Formula	Space group	Case	Functional	Remark	Result
the reaction Mo(NH2)F2* → Mo(NH2)F* + F* on Mo/N-terminated β-Mo2N(001)	-	-	RPBE//rev-vdW-DF2	this method puts whole depositions too far uphill	ΔE_r (each adsorbed species calculated separately) 0.02 eV
a-InGaZnO (In:Ga:Zn = 10:1:1)	-	6 Zn atoms, undefected host, quenched structure no. 4	LAK on r²SCAN geometries	such values missed their lab check; a learned potential made the glass	⁶⁷Zn C_Q magnitude averaged over all sites 20.0 MHz; mean absolute ⁶⁷Zn quadrupolar coupling constant C_Q over the 4 sites coordinated by 4 O atoms 20.0 MHz
gaseous Zr(NH2)(NMe2)2	-	name: amidobis(dimethylamido)zirconium	ωB97X-D3(BJ)	-	charge on the Zr atom from Hirshfeld population analysis (HPA) 0.51 e; sum of Hirshfeld atomic charges in the amido ligand -0.21 e; sum of Hirshfeld atomic charges within each NMe2 ligand -0.15 e; Hirshfeld spin population on the Zr atom 0.95; Hirshfeld-integrated spin density on the amide (NH2) ligand 0.01; Hirshfeld spin on each dimethylamide ligand 0.02
a bilayer of WSSe (S-W-Se from the bottom) on MoSSe (S-Mo-Se from the bottom) in AbA CaC stacking	-	sites lettered from the bottom, anions in capitals, strained to a common lattice	HSE06-D3(BJ) on r²SCAN+rVV10 geometries	not checked against measurements	electrostatic potential jump from the vacuum below to the vacuum above 1542.1 mV
H-precovered 4H-SiC(0001) surface with bilayer steps, bare only where the reaction needs open sites	-	reaction C2H4(g) → C2H4* (addition to dangling bonds; one C atom bonds to each site) at two neighbouring atoms of a step's edge (bare C and bare C), periodic surface cell, 2.62 nm²	r²SCAN+rVV10	not checked against measurements	pre-reaction adsorption energy, negative when bound -0.24 eV; reaction energy with the separated reactants as the zero of energy, to the product -3.06 eV
amorphous indium gallium oxide with an atomic In:Ga ratio of 1:5	-	Ga atom (neighbours O at 1.88, 1.88 and 1.90 Å; H at 1.53 Å; nearest metal Ga at 2.93 Å; 1.53 Å from the defect) at interstitial H (charge -1; as H on metal; nearest metals Ga at 1.5 Å, Ga at 2.8 Å, Ga at 3.1 Å, Ga at 3.3 Å and In at 3.4 Å)	r2SCAN meta-GGA	not checked against measurements; a learned potential made the glass; usually not the lowest form at this charge; without the cell's charged background, about 0.2 eV higher per unit of positive charge; with the core hole its sign may differ	initial-state Ga 1s core-level binding energy shift relative to the Ga average in the defect-free film -0.54 eV; initial-state gallium 1s core-electron binding energy minus that of the same atom without the defect -0.64 eV
TiSi2	Fddd	F trapped at a vacancy of Si	RPBE on rescaled r²SCAN geometries	not checked against measurements	log₁₀ c_v for 50% F trapping at 100 °C (c_v in vacancies per host atom) -40.1; log₁₀ c_v for 50% F trapping at 400 °C (c_v in vacancies per host atom) -22.4; log₁₀ c_v for 50% F trapping at 800 °C (c_v in vacancies per host atom) -14.2
bare Pt(111)	-	Cl atom (bonded to 3 Pt of the surface) of the adsorbed product of the step MoO2Cl2 → MoO2Cl* + Cl*, coverage 0.94 per nm²	r²SCAN on r²SCAN+rVV10 geometries	the program warned about the relaxation's electronic state; the product may have lower forms	atoms-in-molecules (AIM) charge on Cl in the ground state -0.29 e; QTAIM charge of Cl in the presence of the core hole, including the hole's charge 0.04 e; screening electrons gained by the adsorbate with the core hole (Bader count, which overstates charge transfer) 0.70
gaseous GaCl2(NMe2)⁺	-	doublet, cation of: dichloro(dimethylamido)gallium	ωB97X-D3(BJ)	-	charge on the Ga atom from Hirshfeld population analysis (HPA) 0.66 e; Hirshfeld charge q(Cl) per atom -0.08 e; partial charge of the N(CH₃)₂ ligand by Hirshfeld partitioning 0.50 e; Hirshfeld spin population on the Ga atom 0.04; Hirshfeld spin population per Cl atom 0.00; spin population (Hirshfeld) on N(CH3)2 0.96
freestanding (001)-oriented rutile TiO2 (P42/mnm) film 7 cation layers thick	-	without adsorbed species	HSE06 on r²SCAN+rVV10 geometries	not checked against measurements; the k-mesh can miss a band edge	electron affinity (EA) based on the bulk conduction band edge, averaged over the top and bottom surfaces 2.96 eV
ZnF2_ads on rhodium (111)	-	-	rev-vdW-DF2	some starts fell apart, so it may be short-lived	ZPE change on adsorption 0 eV; sum of net atomic Bader charges over the adsorbate -0.34 e; ΔΦ_ads at an area of 1.01 nm² per adsorbate 1.20 eV; highest-frequency harmonic mode of the adsorbate 605 cm^-1
the gas-phase reaction Al(vinyl)3 → AlH(vinyl)2 + C2H2	-	-	ωB97M-V//PBE0-D3(BJ)	not checked against measurements	heat of reaction at 298 K (ΔH, negative if exothermic) 181.6 kJ/mol; Δ_rG (298 K, 1 bar) 139 kJ/mol; Δ_rG (500 K, 1 bar) 108 kJ/mol; Δ_rG (700 K, 1 bar) 77 kJ/mol
hydroxylated wz-ZnO(0001) with 5.6 bridging OH per nm²	-	reaction O-H* + WF6 → O-WF5* + HF (first ligand exchange), periodic surface cell, 1.08 nm²	transition-state theory on r²SCAN+rVV10	this method missed its lab check on barriers; a higher saddle may lie on the way; a more strongly bound state lies off this path; other bonds change too; the polar slab has an unscreened field	log10 of the rate constant in s⁻¹ from the adsorbed state at 100 °C -8.4; log10 of the rate constant in s⁻¹ from the adsorbed state at 200 °C -4.2; log10 of the rate constant in s⁻¹ from the adsorbed state at 300 °C -1.4; log10 of the rate constant in s⁻¹ from the adsorbed state at 400 °C 0.6
an O vacancy near the interface of amorphous HfO2 on amorphous InGaZnO4	-	1.5 Å into the amorphous HfO2 from interface 2, total charge 0, reaction: the O vacancy + H2 → 2 H on its cations	r²SCAN+rVV10	one path at one site in one model; the reactants have a lower arrangement; not checked against measurements	forward energy barrier 0.47 eV; total-energy change from initial to final state -0.55 eV
HCl* on Co/Si-terminated CoSi(100) precovered with 8.5 Cl*/nm²	-	cell cross-section 1.17 nm^2	RPBE//rev-vdW-DF2	the same calculation in rev-vdW-DF2 missed its lab check on clean surfaces; the surface itself rearranges	adsorbate binding energy (negative = attractive) 0.06 eV
RuAl(110) (clean surface)	-	surface Ru atom (bonded to 6 Al and 4 Ru, and to F of the adsorbate; 0.1 Å above the adsorbate-free surface's top heavy atom) beside intact adsorbed CF3, coverage 1.00 × 10¹⁴ cm⁻²	RPBE ΔSCF on r²SCAN+rVV10 geometries	its lab check passed, but had no case like this; at best metastable, as a reacted form is lower	ΔE_B(Ru 3d5/2) relative to the substrate line -0.07 eV